Compound; System; Functional; Remark; Result
underdense amorphous InGaZnO4 of density 5.24 g/cm³; O atom (bonded to 3 In at 2.09 to 2.14 Å), quenched sample no. 5, free of defects; r2SCAN with semicore states; "such values missed their lab check; a learned potential made the glass"; ¹⁷O NMR quadrupolar coupling parameter C_Q 6.32 MHz
amorphous SiO2 with 4.1 OH per nm²; benzenethiol adsorbed, 1.45 nm² cell; transition-state theory on rev-vdW-DF2//r2SCAN+rVV10; "not checked against measurements; one patch of a glass that a learned potential made; the slab has a lower form"; "Arrhenius activation energy for molecular desorption (250 °C) 0.78 eV; log10(k_des/s⁻¹) for molecular desorption at 150 °C 8.1; log10(k_des/s⁻¹) for molecular desorption at 250 °C 9.9; log10(k_des/s⁻¹) for molecular desorption at 350 °C 11.1; log10(k_des/s⁻¹) for molecular desorption at 450 °C 11.9"